compound  system  functional  remark  result
interstitial H near the Si0.5Ge0.5/Si(001) interface, with the Si0.5Ge0.5 pseudomorphic  0.0 Å into the Si from interface 1, bonded to 1 Ge + 1 Si at charge +1, bonded to 1 Si at charge -1  r2SCAN  one site in one model; a metastable level in HSE06; the same calculation in HSE06 missed its lab check  thermodynamic charge transition level ε(+1/0) referenced to the Si0.5Ge0.5 valence band maximum 0.19 eV
SiO2 on Si0.5Ge0.5(001) strained to Si  Si dangling bond (backed by two Si and one Ge, a model of the Pb1 centre) near the interface, 1.0 Å into the Si0.5Ge0.5 from interface 1  TASK  one site in one model; the same calculation in HSE06 failed its lab check on Si and SiC  thermodynamic charge transition level ε(0/-1) referenced to the Si0.5Ge0.5 valence band maximum 0.38 eV
near-interfacial V_O in Si0.5Ge0.5(001)/SiO2/HfO2 (Si0.5Ge0.5 pseudomorphic to Si)  0.1 Å into the amorphous SiO2 from interface 1, the upper (001) face of Si0.5Ge0.5 against SiO2, at a site bonded to 2 Si  HISS  one site in one model; one charge is only metastable; the same calculation in HSE06 missed its lab check  thermodynamic charge transition level ε(0/-1) referenced to the Si0.5Ge0.5 valence band maximum 3.06 eV